Simulation summary

According to r2SCAN meta-GGA, GeSi₃O₈ (space group #12) (at 6 GPa) has a mean electron effective mass of 0.48 m_e. At the GLLB-SC level, AlSiGeTaO8 (space group I-4m2) (+1% biaxial strain in the (001) plane) shows a mean electron effective mass of 1.28 m_e.